We ran r2SCAN meta-GGA on TaRh₆Zn₅ [Cmmm] and found that its average QTAIM charge of Ta is 1.60 e, its average QTAIM charge of Rh is -0.62 e and its average QTAIM charge of Zn is 0.43 e.

We ran r2SCAN+U on Sr5FeMo4O15 [P1] and found that its average QTAIM charge of Sr is 1.64 e, its average QTAIM charge of Fe is 1.91 e, its average QTAIM charge of Mo is 2.41 e and its average QTAIM charge of O is -1.32 e.

We ran r2SCAN+rVV10 on LiTl₂GaI₄ [P2/m] and found that its average QTAIM charge of Li is 0.92 e, its average QTAIM charge of Tl is 0.57 e, its average QTAIM charge of Ga is 0.55 e and its average QTAIM charge of I is -0.65 e.

We ran r2SCAN meta-GGA on CaNbO3 [R3c] and found that its average QTAIM charge of Ca is 1.61 e, its average QTAIM charge of Nb is 2.48 e and its average QTAIM charge of O is -1.36 e.

When Cs₃TlTh₂Te₆ [C2/m] is calculated with r2SCAN+rVV10, the average QTAIM charge of Cs is 0.76 e, the average QTAIM charge of Tl is 0.45 e, the average QTAIM charge of Th is 2.05 e and the average QTAIM charge of Te is -1.14 e.

We ran r2SCAN+rVV10 on AgTeSe₃ [C2/m] and found that its average QTAIM charge of Ag is 0.34 e, its average QTAIM charge of Te is 0.61 e and its average QTAIM charge of Se is -0.32 e.

When NiRh₂Pd₂ [P3̄m1] is calculated with r2SCAN meta-GGA, the average QTAIM charge of Ni is 0.30 e, the average QTAIM charge of Rh is 0.02 e and the average QTAIM charge of Pd is -0.17 e.

We ran r2SCAN meta-GGA on Ca₂Ni₃Al₉ [C2/c] and found that its average QTAIM charge of Ca is 1.22 e, its average QTAIM charge of Ni is -3.07 e and its average QTAIM charge of Al is 0.75 e.

We ran r2SCAN meta-GGA on Ba2ZnO2F2 [I4/mmm] and found that its average QTAIM charge of Ba is 1.60 e, its average QTAIM charge of Zn is 1.30 e, its average QTAIM charge of O is -1.38 e and its average QTAIM charge of F is -0.87 e.

We ran r2SCAN meta-GGA on ordered W₀.₅Mo₀.₅ [C2/m] and found that its average QTAIM charge of W is -0.08 e and its average QTAIM charge of Mo is 0.08 e.

When Tl₅TaSe₆ [C2/m] is calculated with r2SCAN+rVV10, the average QTAIM charge of Tl is 0.60 e, the average QTAIM charge of Ta is 1.88 e and the average QTAIM charge of Se is -0.81 e.

We ran r2SCAN meta-GGA on BaCu₉Ge₄ [I4/mcm] and found that its average QTAIM charge of Ba is 1.24 e, its average QTAIM charge of Cu is -0.04 e and its average QTAIM charge of Ge is -0.23 e.

When ZnZrNb₂O₈ [P2] is calculated with r2SCAN meta-GGA, the average QTAIM charge of Zn is 1.43 e, the average QTAIM charge of Zr is 2.73 e, the average QTAIM charge of Nb is 2.87 e and the average QTAIM charge of O is -1.24 e.

When Sr4MnPdO8 [Cmmm] is calculated with r2SCAN+U, the average QTAIM charge of Sr is 1.60 e, the average QTAIM charge of Mn is 1.99 e, the average QTAIM charge of Pd is 1.50 e and the average QTAIM charge of O is -1.23 e.

When Ag₃Zn₂ [Immm] is calculated with r2SCAN meta-GGA, the average QTAIM charge of Ag is -0.20 e and the average QTAIM charge of Zn is 0.30 e.

When CsYO2 [P63/mmc] is calculated with r2SCAN meta-GGA, the average QTAIM charge of Cs is 0.78 e, the average QTAIM charge of Y is 2.18 e and the average QTAIM charge of O is -1.48 e.

We ran r2SCAN meta-GGA on Sr₆RhCu [P3̄1c] and found that its average QTAIM charge of Sr is 0.90 e, its average QTAIM charge of Rh is -3.10 e and its average QTAIM charge of Cu is -2.27 e.

We ran r2SCAN meta-GGA on ZrNi₁₅Si₄ [P4/mmm] and found that its average QTAIM charge of Zr is 1.54 e, its average QTAIM charge of Ni is -0.22 e and its average QTAIM charge of Si is 0.43 e.

When MgAg₂Au₂ [C2/m] is calculated with r2SCAN meta-GGA, the average QTAIM charge of Mg is 1.62 e, the average QTAIM charge of Ag is -0.12 e and the average QTAIM charge of Au is -0.70 e.

We ran r2SCAN+rVV10 on Cs₃PCl₇ [P4/mbm] and found that its average QTAIM charge of Cs is 0.88 e, its average QTAIM charge of P is 1.48 e and its average QTAIM charge of Cl is -0.59 e.

We ran r2SCAN meta-GGA on CuPtF6 [P-1] and found that its average QTAIM charge of Cu is 1.49 e, its average QTAIM charge of Pt is 2.06 e and its average QTAIM charge of F is -0.59 e.

We ran r2SCAN+U on Cu2Mn3Cr(PO4)6 [P1] and found that its average QTAIM charge of Cu is 1.39 e, its average QTAIM charge of Mn is 2.09 e, its average QTAIM charge of Cr is 2.02 e, its average QTAIM charge of P is 3.90 e and its average QTAIM charge of O is -1.44 e.

We ran r2SCAN+U on K3PuI6 [P21/c] and found that its average QTAIM charge of K is 0.85 e, its average QTAIM charge of Pu is 1.81 e and its average QTAIM charge of I is -0.73 e.

When sodium niobate [Pmn2₁] is calculated with r2SCAN meta-GGA, the average QTAIM charge of Na is 0.89 e, the average QTAIM charge of Nb is 2.88 e and the average QTAIM charge of O is -1.26 e.